| Compound | System | Functional | Remark | Result |
|---|---|---|---|---|
| gaseous LaOF | name: fluorooxolanthanum | ωB97M-V//ωB97X-D3(BJ) | - | O 2p share of the orbital emptied by vertical ionization 75 %; La 5d share of the orbital emptied by vertical ionization 8 %; La 5p share of the orbital emptied by vertical ionization 4 %; share of the orbital emptied by vertical ionization that lies outside the free atoms' occupied shells 8 %; root-mean-square radius of the orbital emptied by vertical ionization 1.4 Å |
| gaseous NO3 | name: the neutral radical of the nitrato ligand | ωB97M-V//ωB97X-D3(BJ) | spin-contaminated | O 2p share of the orbital emptied by vertical ionization 99 %; root-mean-square radius of the orbital emptied by vertical ionization 1.1 Å |
| gaseous ReO3(OH) | name: hydroxotrioxorhenium | ωB97M-V//ωB97X-D3(BJ) | - | O 2p share of the orbital emptied by vertical ionization 99 %; root-mean-square radius of the orbital emptied by vertical ionization 1.6 Å |
| gaseous HOF | name: hypofluorous acid | ωB97M-V//ωB97X-D3(BJ) | - | O 2p share of the orbital emptied by vertical ionization 73 %; F 2p share of the orbital emptied by vertical ionization 26 %; root-mean-square radius of the orbital emptied by vertical ionization 1.0 Å |
| gaseous InCl2(OMe) | name: dichloro(methoxo)indium | ωB97M-V//ωB97X-D3(BJ) | - | O 2p share of the orbital emptied by vertical ionization 75 %; H 1s share of the orbital emptied by vertical ionization 13 %; C 2p share of the orbital emptied by vertical ionization 6 %; root-mean-square radius of the orbital emptied by vertical ionization 1.4 Å |
| gaseous TeOF4 | name: tetrafluorooxotellurium | ωB97M-V//ωB97X-D3(BJ) | - | O 2p share of the orbital emptied by vertical ionization 89 %; F 2p share of the orbital emptied by vertical ionization 6 %; root-mean-square radius of the orbital emptied by vertical ionization 1.1 Å |
| gaseous GaH(OH)2 | name: hydridodihydroxogallium | ωB97M-V//ωB97X-D3(BJ) | - | O 2p share of the orbital emptied by vertical ionization 99 %; root-mean-square radius of the orbital emptied by vertical ionization 1.7 Å |
| gaseous nPrCOOH | name: butyric acid | ωB97M-V//ωB97X-D3(BJ) | - | O 2p share of the orbital emptied by vertical ionization 82 %; C 2p share of the orbital emptied by vertical ionization 12 %; root-mean-square radius of the orbital emptied by vertical ionization 1.4 Å |
| gaseous MnOCl2 | name: dichlorooxomanganese | ωB97M-V//ωB97X-D3(BJ) | spin-contaminated | O 2p share of the orbital emptied by vertical ionization 68 %; Mn 3d share of the orbital emptied by vertical ionization 25 %; Cl 3p share of the orbital emptied by vertical ionization 6 %; root-mean-square radius of the orbital emptied by vertical ionization 1.3 Å |
| gaseous H2NO | name: aminoxyl radical | ωB97M-V//ωB97X-D3(BJ) | - | O 2p share of the orbital emptied by vertical ionization 53 %; N 2p share of the orbital emptied by vertical ionization 46 %; root-mean-square radius of the orbital emptied by vertical ionization 1.1 Å |
| gaseous iPrOH | name: isopropanol | ωB97M-V//ωB97X-D3(BJ) | - | O 2p share of the orbital emptied by vertical ionization 64 %; C 2p share of the orbital emptied by vertical ionization 19 %; H 1s share of the orbital emptied by vertical ionization 15 %; root-mean-square radius of the orbital emptied by vertical ionization 1.4 Å |
| gaseous NbOF3 | name: trifluorooxoniobium | ωB97M-V//ωB97X-D3(BJ) | - | O 2p share of the orbital emptied by vertical ionization 73 %; F 2p share of the orbital emptied by vertical ionization 13 %; Nb 4d share of the orbital emptied by vertical ionization 12 %; root-mean-square radius of the orbital emptied by vertical ionization 1.3 Å |
| gaseous GeMe3(OCH2CF3) | name: trimethyl(2,2,2-trifluoroethoxy)germane | ωB97M-V//ωB97X-D3(BJ) | - | O 2p share of the orbital emptied by vertical ionization 48 %; C 2p share of the orbital emptied by vertical ionization 35 %; H 1s share of the orbital emptied by vertical ionization 6 %; root-mean-square radius of the orbital emptied by vertical ionization 2.0 Å |
| gaseous BCl2(O2CH) | name: dichloro(formato)borane | ωB97M-V//ωB97X-D3(BJ) | - | O 2p share of the orbital emptied by vertical ionization 68 %; Cl 3p share of the orbital emptied by vertical ionization 21 %; H 1s share of the orbital emptied by vertical ionization 7 %; root-mean-square radius of the orbital emptied by vertical ionization 1.8 Å |
| gaseous Ta(OMe)5 | name: pentamethoxotantalum | ωB97M-V//ωB97X-D3(BJ) | - | O 2p share of the orbital emptied by vertical ionization 79 %; H 1s share of the orbital emptied by vertical ionization 13 %; C 2p share of the orbital emptied by vertical ionization 5 %; root-mean-square radius of the orbital emptied by vertical ionization 2.0 Å |
| gaseous BOCl | name: chlorooxoboron | ωB97M-V//ωB97X-D3(BJ) | - | O 2p share of the orbital emptied by vertical ionization 63 %; Cl 3p share of the orbital emptied by vertical ionization 29 %; B 2p share of the orbital emptied by vertical ionization 6 %; root-mean-square radius of the orbital emptied by vertical ionization 1.6 Å |
| gaseous HO2 | name: hydroperoxyl radical | ωB97M-V//ωB97X-D3(BJ) | - | O 2p share of the orbital emptied by vertical ionization 95 %; root-mean-square radius of the orbital emptied by vertical ionization 1.0 Å |
| gaseous Ti(OMe)4 | name: tetramethoxotitanium | ωB97M-V//ωB97X-D3(BJ) | - | O 2p share of the orbital emptied by vertical ionization 79 %; H 1s share of the orbital emptied by vertical ionization 14 %; C 2p share of the orbital emptied by vertical ionization 5 %; root-mean-square radius of the orbital emptied by vertical ionization 2.1 Å |
| gaseous FNO | name: nitrosyl fluoride | ωB97M-V//ωB97X-D3(BJ) | - | O 2p share of the orbital emptied by vertical ionization 38 %; F 2p share of the orbital emptied by vertical ionization 35 %; N 2p share of the orbital emptied by vertical ionization 13 %; N 2s share of the orbital emptied by vertical ionization 12 %; root-mean-square radius of the orbital emptied by vertical ionization 1.3 Å |
| gaseous SiCl3(OiPr) | name: trichloro(isopropoxy)silane | ωB97M-V//ωB97X-D3(BJ) | - | O 2p share of the orbital emptied by vertical ionization 51 %; C 2p share of the orbital emptied by vertical ionization 24 %; Cl 3p share of the orbital emptied by vertical ionization 18 %; root-mean-square radius of the orbital emptied by vertical ionization 1.9 Å |
| gaseous Mg(OH)2 | name: dihydroxomagnesium | ωB97M-V//ωB97X-D3(BJ) | - | O 2p share of the orbital emptied by vertical ionization 99 %; root-mean-square radius of the orbital emptied by vertical ionization 2.0 Å |
| gaseous SO(OH)2 | name: sulfurous acid | ωB97M-V//ωB97X-D3(BJ) | - | O 2p share of the orbital emptied by vertical ionization 68 %; S 3p share of the orbital emptied by vertical ionization 15 %; S 3s share of the orbital emptied by vertical ionization 9 %; root-mean-square radius of the orbital emptied by vertical ionization 1.5 Å |
| gaseous SiH3OO | name: silylperoxyl radical | ωB97M-V//ωB97X-D3(BJ) | - | O 2p share of the orbital emptied by vertical ionization 95 %; root-mean-square radius of the orbital emptied by vertical ionization 1.2 Å |
| gaseous Nb(OEt)5 | name: pentaethoxoniobium | ωB97M-V//ωB97X-D3(BJ) | - | O 2p share of the orbital emptied by vertical ionization 77 %; H 1s share of the orbital emptied by vertical ionization 10 %; C 2p share of the orbital emptied by vertical ionization 10 %; root-mean-square radius of the orbital emptied by vertical ionization 2.0 Å |
| gaseous HfCl3(OEt) | name: trichloro(ethoxo)hafnium | ωB97M-V//ωB97X-D3(BJ) | - | O 2p share of the orbital emptied by vertical ionization 49 %; Cl 3p share of the orbital emptied by vertical ionization 24 %; H 1s share of the orbital emptied by vertical ionization 15 %; C 2p share of the orbital emptied by vertical ionization 9 %; root-mean-square radius of the orbital emptied by vertical ionization 2.1 Å |
| gaseous SnCl2(OH)2 | name: dichlorodihydroxotin | ωB97M-V//ωB97X-D3(BJ) | - | O 2p share of the orbital emptied by vertical ionization 79 %; Cl 3p share of the orbital emptied by vertical ionization 19 %; root-mean-square radius of the orbital emptied by vertical ionization 2.1 Å |
| gaseous Si(OEt)4 | name: tetraethoxysilane (TEOS) | ωB97M-V//ωB97X-D3(BJ) | - | O 2p share of the orbital emptied by vertical ionization 74 %; C 2p share of the orbital emptied by vertical ionization 17 %; H 1s share of the orbital emptied by vertical ionization 7 %; root-mean-square radius of the orbital emptied by vertical ionization 2.0 Å |
| gaseous SeOBr2 | name: dibromooxoselenium | ωB97M-V//ωB97X-D3(BJ) | - | O 2p share of the orbital emptied by vertical ionization 50 %; Br 4p share of the orbital emptied by vertical ionization 33 %; Se 4p share of the orbital emptied by vertical ionization 8 %; Se 4s share of the orbital emptied by vertical ionization 6 %; root-mean-square radius of the orbital emptied by vertical ionization 2.0 Å |
| gaseous OtBu | name: tert-butoxyl radical | ωB97M-V//ωB97X-D3(BJ) | - | O 2p share of the orbital emptied by vertical ionization 74 %; C 2p share of the orbital emptied by vertical ionization 19 %; root-mean-square radius of the orbital emptied by vertical ionization 1.4 Å |
| gaseous OH | name: hydroxyl radical | ωB97M-V//ωB97X-D3(BJ) | - | O 2p share of the orbital emptied by vertical ionization 100 %; root-mean-square radius of the orbital emptied by vertical ionization 0.8 Å |
| gaseous Ge(OEt)4 | name: tetraethoxygermane | ωB97M-V//ωB97X-D3(BJ) | - | O 2p share of the orbital emptied by vertical ionization 74 %; C 2p share of the orbital emptied by vertical ionization 17 %; H 1s share of the orbital emptied by vertical ionization 7 %; root-mean-square radius of the orbital emptied by vertical ionization 2.1 Å |
| gaseous Rh(O)H2 | name: dihydridooxorhodium | ωB97M-V//ωB97X-D3(BJ) | - | O 2p share of the orbital emptied by vertical ionization 47 %; Rh 4d share of the orbital emptied by vertical ionization 43 %; H 1s share of the orbital emptied by vertical ionization 8 %; root-mean-square radius of the orbital emptied by vertical ionization 1.4 Å |